DFT results

monoclinic HfO2(010) sandwiched between TiN(001) electrodes, Hf atom (bonded to 5 O at 1.97 to 2.28 Å and 1 N at 2.28 Å; 2.3 Å into the monoclinic HfO2(010) from the electrode's outer plane) in a stack by PBEsol ΔSCF on r2SCAN geometries (remark: atoms' shifts narrowly missed their lab check; one small model of the interface; the stack has a lower, rebuilt form; a final state screened by an electron from the metal, up to 1 eV under the poorly screened one; the oxide's binding energies are probably too high) → offset of the solid's Fermi-referenced Hf 4f binding energy from the vacuum-referenced Hf 4f ionization energy of gaseous HfF4 -8.81 eV